Simulation summary

MgSc4N3F [P3m1] was studied in r2SCAN meta-GGA, where its formation energy equals -2.04 eV per atom.
A (010)-oriented surface of Bi2Cr3O12 [No. 15] was studied in r²SCAN+rVV10, where its semilocal ionisation energy equals 7.78 eV and its semilocal electron affinity equals 5.98 eV.
Within r²SCAN+rVV10, CuSe [No. 186] is found to have a bulk modulus of 79 GPa.
Within r2SCAN meta-GGA, γ-MoC [P-6m2] is found to have a phonon-limited resistivity at 300 K of 8.4 μΩ cm. As measured, MoC (phase not stated) has a resistivity of 49 μΩ cm (293 K).